Within HSE06 with spin–orbit coupling, Ba5Sb3F (space group I4/mcm) is found to have an intrinsic carrier concentration at 600 K of 3.4e+15 cm^-3 and an intrinsic carrier concentration at 900 K of 1.9e+17 cm^-3.
Within HSE06 with spin–orbit coupling, tetragonal KAgSe (space group P4/nmm, no. 129) is found to have an intrinsic carrier concentration at 900 K of 1.1e+16 cm^-3.
HfGeTe (space group P4/nmm) was studied in r2SCAN with spin–orbit coupling (remark: The undoped crystal's own electrons and holes change the coefficient by 10 μV/K or more up to 10²¹ per cm³ at 300 K, up to 10²¹ at 600 K and up to 10²¹ at 900 K, and the second set's often at heavier doping and lower temperature too. Those values, of which some even have their sign reversed, hang on the overlap, and on giving electrons and holes the same relaxation time. r2SCAN can close a real gap. HSE06 gives these bands no gap), where its intrinsic carrier concentration at room temperature equals 8.3e+20 cm^-3, its intrinsic carrier concentration at 600 K equals 8.6e+20 cm^-3 and its intrinsic carrier concentration at 900 K equals 9.1e+20 cm^-3.
tetragonal AgCuHgGeS4 (space group I-4, no. 82) was studied in r2SCAN with spin–orbit coupling (remark: The undoped crystal's own electrons and holes change the coefficient by 10 μV/K or more up to 10¹⁸ per cm³ at 300 K, up to 10¹⁹ at 600 K and up to 10²⁰ at 900 K, and the second set's often at heavier doping and lower temperature too. Those values, of which some even have their sign reversed, hang on the gap, and on giving electrons and holes the same relaxation time. r2SCAN usually makes a gap too narrow. HSE06 gives these bands a gap of 1.03 eV), where its intrinsic carrier concentration at room temperature equals 3.3e+16 cm^-3, its intrinsic carrier concentration at 600 K equals 1.5e+18 cm^-3 and its intrinsic carrier concentration at 900 K equals 7.7e+18 cm^-3.
monoclinic Ba7Bi4O (space group C2/m, no. 12) was studied in HSE06 with spin–orbit coupling, where its intrinsic carrier concentration at 600 K equals 4.8e+15 cm^-3 and its intrinsic carrier concentration at 900 K equals 3.8e+17 cm^-3.
monoclinic PdSnS3 (space group C2/m, no. 12) was studied in HSE06 with spin–orbit coupling, where its intrinsic carrier concentration at 900 K equals 4.5e+14 cm^-3.
cubic Ir3Ge7 (space group Im-3m, no. 229) was studied in r2SCAN with spin–orbit coupling (remark: The undoped crystal's own electrons and holes change the coefficient by 10 μV/K or more up to 10²¹ per cm³ at 300 K, up to 10²¹ at 600 K and up to 10²¹ at 900 K, and the second set's often at heavier doping and lower temperature too. Those values hang on the overlap, and on giving electrons and holes the same relaxation time. HSE06 gives these bands no gap), where its intrinsic carrier concentration at room temperature equals 3e+20 cm^-3, its intrinsic carrier concentration at 600 K equals 3.8e+20 cm^-3 and its intrinsic carrier concentration at 900 K equals 5.1e+20 cm^-3.
Within r2SCAN with spin–orbit coupling, orthorhombic BaYAuTeSe2 (space group Cmcm, no. 63) (remark: The undoped crystal's own electrons and holes change the coefficient by 10 μV/K or more up to 10¹⁸ per cm³ at 900 K, and the second set's often at heavier doping and lower temperature too. Those values hang on the gap, and on giving electrons and holes the same relaxation time. r2SCAN usually makes a gap too narrow. HSE06 gives these bands a gap of 1.43 eV) is found to have an intrinsic carrier concentration at 600 K of 2.1e+15 cm^-3 and an intrinsic carrier concentration at 900 K of 1.4e+17 cm^-3.
Within r2SCAN with spin–orbit coupling, GaS2 (space group P-1) (remark: The undoped crystal's own electrons and holes change the coefficient by 10 μV/K or more up to 10¹⁸ per cm³ at 900 K, and the second set's often at heavier doping and lower temperature too. Those values hang on the gap, and on giving electrons and holes the same relaxation time. r2SCAN usually makes a gap too narrow. HSE06 gives these bands a gap of 2.16 eV) is found to have an intrinsic carrier concentration at 900 K of 4.2e+16 cm^-3.
Within r2SCAN with spin–orbit coupling, Y6PdBr10 (space group P-1) (remark: The undoped crystal's own electrons and holes change the coefficient by 10 μV/K or more up to 10¹⁹ per cm³ at 600 K and up to 10²⁰ at 900 K, and the second set's often at heavier doping and lower temperature too. Those values, of which some even have their sign reversed, hang on the gap, and on giving electrons and holes the same relaxation time. r2SCAN usually makes a gap too narrow. HSE06 gives these bands a gap of 0.72 eV) is found to have an intrinsic carrier concentration at room temperature of 5.8e+15 cm^-3, an intrinsic carrier concentration at 600 K of 1.9e+18 cm^-3 and an intrinsic carrier concentration at 900 K of 2e+19 cm^-3.
LiCa2C3H (space group P4/mbm) was studied in r2SCAN with spin–orbit coupling, where its intrinsic carrier concentration at 900 K equals 5.4e+15 cm^-3.
monoclinic Ba2Cu2HfS5 (space group C2/m, no. 12) was studied in HSE06 with spin–orbit coupling, where its intrinsic carrier concentration at 600 K equals 1.9e+15 cm^-3 and its intrinsic carrier concentration at 900 K equals 1.3e+17 cm^-3.